Simulation summary

spinel Y2CdS4, under biaxial strain of +1.5% in the (001) plane | r2SCAN | CBM effective mass 0.26 m_0
Al4P2AsSb (Cm, No. 8) | PET-OMat-S (machine-learned potential) | B0 68 GPa